As measured, Li2CO3 (C2/c) has a formation enthalpy of -290.1 kcal/mol.
Task: estimate the MS2 result for zabuyelite (Li2CO3).
Answer: formation energy -1.93 eV/atom